Relaxed structures from a DFT study of a free-standing 1.44 nm thick (110) film of RuSi (Pm-3m); 7 atomic layers

They can include metastable forms, forms that only their symmetry keeps from distorting, and reference structures, such as a clean host or a free molecule. Many lattices were held, and may come from another functional.

A film (7 Ru and 7 Si atoms), relaxed in PBEsol:
14
Lattice="2.9158 0 0 0 4.1235 0 0 0 27.4" pbc="T T F"
Si 1.458 0 7.482
Ru 0 2.062 7.633
Si 1.458 2.062 9.552
Ru 0 0 9.652
Si 1.458 0 11.642
Ru 0 2.062 11.662
Ru 0 0 13.7
Si 1.458 2.062 13.7
Ru 0 2.062 15.738
Si 1.458 0 15.758
Ru 0 0 17.748
Si 1.458 2.062 17.848
Ru 0 2.062 19.767
Si 1.458 0 19.918

A film (7 Ru and 7 Si atoms), relaxed in r2SCAN:
14
Lattice="2.9158 0 0 0 4.1235 0 0 0 27.4" pbc="T T F"
Si 1.458 0 7.473
Ru 0 2.062 7.61
Si 1.458 2.062 9.537
Ru 0 0 9.638
Si 1.458 0 11.638
Ru 0 2.062 11.654
Ru 0 0 13.7
Si 1.458 2.062 13.7
Ru 0 2.062 15.746
Si 1.458 0 15.762
Ru 0 0 17.762
Si 1.458 2.062 17.863
Ru 0 2.062 19.79
Si 1.458 0 19.927
